Simulation summary

Task: estimate the PBE result for D019 NbCo<sub>3</sub>(0001) surface (slab thickness = 6.2 Å).
Answer: average nearest-neighbor distance 2.491 Å, vertical distance between the film's topmost and bottommost nuclei 4.062 Å and shortest interatomic contact 2.444 Å